Computed values

r2SCAN+rVV10 predicts that LiCa₂SbO [#123] has a crystallographic density Dx of 3.81 g/cm³, an energy relative to competing phases of 54 meV per atom and a cohesive energy Ec of 4.26 eV/atom. r2SCAN, Reuss's bound at 300 K predicts that face-centered cubic Co has a r2SCAN Reuss-averaged bulk modulus at 300 K of 200.9 GPa. As measured, it has a bulk modulus of 187 GPa (fcc). a learned potential, on a structure that the potential relaxed and DFT didn't predicts that NbWO₄F₂ [#123] has a mean atomic volume of the structure optimised with a machine-learned potential and not with DFT of 14.62 Å³ per atom, a MLIP formation energy (MLIP-relaxed structure, no DFT relaxation) of -2.522 eV/atom and an energy relative to competing phases from a machine-learning potential, on a geometry optimized with the potential but not with DFT of 143 meV per atom. r²SCAN gives CaTe [#194] a net magnetization of 0.0 μB/atom. r²SCAN gives Li₂SrO (112) [#129] a surface energy per unit area of 0.6 J m-2. r²SCAN gives CuAu₃Ga₄Al₄ [#215] an Ep,mid/Ep,max of the three principal plasma energies of 1, a flat-surface solar absorptance of 31 %, a T_vis (daylight, 10 nm thick film) of 35 %, a −Re(ε)/Im(ε) at a wavelength of 633 nm of 0.32, a reflectivity at 633 nm of 48 % and a difference in reflectivity between polarization directions at a wavelength of 633 nm of 0 points. r²SCAN predicts that ScInMoO₆ [#60] has a crystallographic density Dx of 5.51 g/cm³ and a cohesive energy Ec of 5.70 eV/atom. r²SCAN gives Ag₂Zn₂GeSiTe₆ [#1] a heat of formation of -0.2 eV/atom. HSE06 gives BaGe₂O₅ [#64] a net magnetization of 0.0 μB/atom. r²SCAN gives V₂MoN₃ [#189] a net magnetization of 0.0 μB/atom. r2SCAN with spin-orbit coupling predicts that Sr₂Pb [#189] has a signed inversion gap at the r2SCAN level (positive if normal, negative if inverted) of -0.33 eV. r²SCAN predicts that Ba₂VMoO₆ [#225] has an average volume per atom of 13 Å³ per atom.